Simulation summary

Crystal  System  Method  Q_Bader(B), q = +4 [e]  Q_Bader(B), q = +3 [e]  Q_Bader(B), q = +2 [e]  Q_Bader(B), q = +1 [e]  Q_Bader(B), q = 0 [e]  Q_Bader(B), q = -1 [e]
sinoite (disilicon dinitride oxide)  point defect B_{N}  r2SCAN  2.31  0.13  -0.49  -1.62  -2.05  -2.54